Crystal; Space group; Case; Theory; Remark; Result
CsYS2; P63/mmc, No. 194; -; PET-OMat-S (machine-learned potential); -; cell volume per atom 29.3 Å3/atom
GeRu2O6; P-31m, No. 162; -; DFT (LDA); doubtful; cell volume per atom 9.6 Å3/atom
Ba2GeO4 (barium orthogermanate); I4/mmm, No. 139; -1% uniaxial deformation along [001]; HISS; -; "calculated minimum direct energy gap 5.761 eV; total energy per atom referenced to zero strain 0.645 meV/atom; uniaxial stress (+ tensile, − compressive) -1.447 GPa"
TiSn3Te8; P2/m; -; rVV10; -; ΔHf -0.22 eV per atom
V2O; P-3m1, No. 164; -; DFT (LDA); -; "electronic density of states near the Fermi level (within about 0.2 eV) 0.685 states/eV per atom; average Fermi velocity 2.531 10⁵ m/s"
InGa2Al3Sb6; P3m1, No. 156; -; r2SCAN+SOC; -; calculated minimum direct energy gap 0.180 eV
Ba2Sb2O5; P21/c, No. 14; -; DFT-PBEsol; without LO-TO splitting; highest phonon wavenumber at q = 0 (without LO–TO splitting) 628 cm⁻¹
NiCuAg2; C2/m, No. 12; -; DFT-PBEsol; -; "electronic density of states near the Fermi level (within about 0.4 eV) 0.683 states/eV per atom; spin polarization ratio near the Fermi energy -18.72 %; highest Γ-point phonon frequency of the simulation cell 254.0 cm⁻¹; largest single-site spin moment (m_max) 0.223 Bohr magnetons; alloy formation enthalpy from the R-3m parent compounds NiCu3 and NiAg3 94.08 meV/atom"